Computed values

Within PET-OMat-S (machine-learned potential), W4Ru5Al (space group P4/mmm) is found to have a softest optical mode frequency at q = 0 (negative if unstable) of 56.28 cm^-1.
BaCaPt (space group P4/nmm) was studied in PET-MAD-S 1.6 (machine-learned potential), where its softest optical mode frequency at q = 0 (negative if unstable) equals 46.20 cm^-1.
Within GGA-PBEsol, MnIrCoGe (space group F-43m) is found to have a softest optical mode frequency at q = 0 (negative if unstable) of 182.1 cm^-1.
dibarium trisilicate (Ba2Si3O8) (space group P21) (-1.5% biaxial strain in the (001) plane) was studied in r2SCAN+D3(BJ)-ATM, where its softest optical mode frequency at q = 0 (negative if unstable) equals 57.62 cm^-1.
C4H2N2O4 (space group P21/c) (at 6 GPa) was studied in SevenNet-0+D3(BJ) (machine-learned potential), where its softest optical mode frequency at q = 0 (negative if unstable) equals 112.7 cm^-1.
Within SevenNet-0 (machine-learned potential), Li2SnGeO4 (space group Cm) is found to have a softest optical mode frequency at q = 0 (negative if unstable) of 116.6 cm^-1.
ordered LaCd0.5Zn0.5BiO (space group P-4m2) was studied in MACE-MPA-0 (machine-learned potential), where its softest optical mode frequency at q = 0 (negative if unstable) equals 34.61 cm^-1.
Ba2ZnSbBi (space group Cmc21) was studied in PET-OMat-S (machine-learned potential), where its softest optical mode frequency at q = 0 (negative if unstable) equals 38.74 cm^-1.